{"formula": "ZnPt5P", "sg": "P4/mmm", "case": "r2SCAN-relaxed structure", "xc": "r²SCAN + spin-orbit coupling", "product of bulk resistivity and electron mean free path for current along a, with constant mean free path [×10⁻¹⁶ Ω m²]": 15.5, "ρλ along the c axis at constant λ [×10⁻¹⁶ Ω m²]": 18.1, "resistivity scaling figure of merit ρλ (constant-λ approximation, from orientation-averaged σ) [×10⁻¹⁶ Ω m²]": 16.3}
{"formula": "Cu3Au-type InMg3", "xc": "LAK", "remark": "not checked against measurements", "ρλ at constant λ [×10⁻¹⁶ Ω m²]": 9.57}